SnO₂(100) covered by MgS(100) by r²SCAN+rVV10 -> work of separation 0.520 J/m², shortest distance across 2.12 Å, interface dipole -0.540 eV
Bi₂MgO₆(110) covered by TbZn(110) by r²SCAN+rVV10 (remark: this method failed a lab check: work of separation) -> work of separation 6.48 J/m²
ThO₂(111) covered by Na₂O(111) by r²SCAN+rVV10 -> work of separation 1.11 J/m², shortest distance across 2.49 Å, interface dipole -2.42 eV
CaPtF₆(01-12) covered by CoGe(100) by r²SCAN+rVV10 (remark: this method failed a lab check: work of separation) -> work of separation 1.04 J/m²
CdSiAs₂(110) covered by TiSi₂(001) (Cmcm) by r²SCAN+rVV10 (remark: this method failed a lab check: work of separation) -> work of separation 1.37 J/m²
P6/mmm MgB2(0001) on I4/mcm CoSn2(100), fit 2 by r²SCAN+rVV10 -> work of separation 2.26 J/m², shortest distance across 2.38 Å, contact potential 1.43 eV
Pb(001)/CaWO₄(001) by r²SCAN+rVV10 (remark: this method failed a lab check: a work of adhesion's change between two substrates) -> work of separation 0.300 J/m², work of adhesion (at most twice the metal's surface energy) 0.298 J/m², contact angle 111 degrees
YbIn(111) covered by Al(111), lattice match 3 by r²SCAN+rVV10 -> work of separation 1.82 J/m², shortest distance across 2.77 Å, contact potential -0.0703 eV
Ca₂Ta₂O₇(110) covered by t-ZrO₂(100), lattice match 2 by r²SCAN+rVV10 -> work of separation 1.73 J/m², shortest distance across 1.87 Å, interface dipole -0.295 eV
TiSb₂(112) covered by Nb₂GaC(0001) by r²SCAN+rVV10 -> work of separation 3.48 J/m², shortest distance across 2.77 Å, contact potential 0.218 eV
BiNbO₄(010) covered by Ag(111) by r²SCAN+rVV10 (remark: this method failed a lab check: work of separation) -> work of separation 0.446 J/m²
F-43m SiGe(110) on R-3m SnSb2Te4(0001) by r²SCAN+rVV10 -> work of separation 0.710 J/m², shortest distance across 2.59 Å